Calculated properties

## BaInAs (P3m1, No. 156)
DFT-PBE results
volume per atom: 34 Å3/atom